Simulation summary

- cubic ZnS (F-43m) doped with Al on 3.12% of the Zn sites (8.0×10²⁰ cm⁻³), periodically repeated neutral dopants, lattice constants fixed at the undoped r2SCAN values, no SOC: LAK on r²SCAN geometries (remark: not checked against measurements) number of free electrons per dopant 1
- S-doped InAlP₂ (P4̅m2), 1.56% S_P, 3.4×10²⁰ cm⁻³, non-SOC calculation, ordered alloy host at its undoped r2SCAN lattice constants, periodic neutral impurity array: TASK on r²SCAN geometries (remark: not checked against measurements) number of free electrons per dopant 1
- InSb (F-43m) with Se on 1.56% of the Sb sites (2.3×10²⁰ cm⁻³), periodic array of neutral dopants, at the undoped r2SCAN+rVV10 lattice, no spin-orbit coupling: TASK on r²SCAN geometries (remark: not checked against measurements) number of free electrons per dopant 1